Calculated properties

We ran MACE-MPA-0 (machine-learned potential) on substitutional Na (Na$_{\mathrm{W}}$) in W (1 in 32) and found that its substitutional energy is 4.01 eV.
We ran DFT-LDA on Mo substituting for Fe in CaFeNiSi2 (I-4m2) (1 in 5) (remark: doubtful: it includes the strain energy of another functional's geometry) and found that its substitutional energy is 1.03 eV.
When Se at the As position (Se$_{\mathrm{As}}$) (site 4 of 5) in ordered In$_{0.875}$Ga$_{0.125}$As$_{0.625}$Sb$_{0.375}$ (Pm) (1 in 10) is calculated with r2SCAN meta-GGA (remark: doubtful), the substitutional energy is 0.03 eV.
We ran SevenNet-0 (machine-learned potential) on F substituting for O (4-fold site) in Ti3O4 (I4/mmm) (1 in 20) and found that its substitutional energy is 0.53 eV.